Computed values

According to DFT-r2SCAN, rhombohedral Pb2SSe [R-3m, #166] has a ΔEf of -0.70 eV atom⁻¹. According to PBE+U, orthorhombic EuAu5Si3 [Cmcm, #63] has a ΔEf of -0.26 eV atom⁻¹. According to DFT-PBEsol, monoclinic In2GaAl2P5 [Cm, #8] has a ΔEf of -0.38 eV atom⁻¹. At the DFT (LDA) level, tetragonal Ti2TaRu3 [P4/mmm, #123] shows a ΔEf of -0.61 eV atom⁻¹. At the MACE-MPA-0 (machine-learned potential) level, tetragonal SrPd2Ga2 [I4/mmm, #139] shows a ΔEf of -0.73 eV atom⁻¹. At the DFT-PBE level, tetragonal Ca2ZrSnO6 [P4/mmm, #123] shows a ΔEf of -2.54 eV atom⁻¹. At the DFT-r2SCAN level, orthorhombic ZrTaNbN3 [Imm2, #44] shows a ΔEf of -1.39 eV atom⁻¹. At the SevenNet-l3i5 (machine-learned potential) level, monoclinic HfPtNi2Si4 [Pm, #6] (remark: doubtful: it relaxed to a cell whose proportions differ from the given one's by over 8%) shows a ΔEf of -0.54 eV atom⁻¹.